{"formula": "LaIrIn2", "sg": "Cmcm", "xc": "r2SCAN", "enthalpy of formation [eV per atom]": -0.70}
{"formula": "Y2PtSi", "sg": "Amm2", "xc": "r2SCAN", "enthalpy of formation [eV per atom]": -1.12}
{"formula": "C22H36MnN6O12", "sg": "P-1", "xc": "r2SCAN+rVV10", "enthalpy of formation [eV per atom]": -0.49}
{"formula": "Au6Al2Ge", "sg": "C2/m", "xc": "r2SCAN", "enthalpy of formation [eV per atom]": -0.15}
{"formula": "BaAgFeF7", "sg": "Cc", "xc": "r2SCAN+U", "enthalpy of formation [eV per atom]": -2.73}
{"formula": "RaCeAs2", "sg": "R-3m", "xc": "r2SCAN+rVV10", "enthalpy of formation [eV per atom]": -1.39}
{"formula": "NbWSe4", "sg": "P-6m2", "xc": "r2SCAN+rVV10", "enthalpy of formation [eV per atom]": -0.79}
{"formula": "U6O11", "sg": "Cm", "xc": "r2SCAN+U", "enthalpy of formation [eV per atom]": -3.56}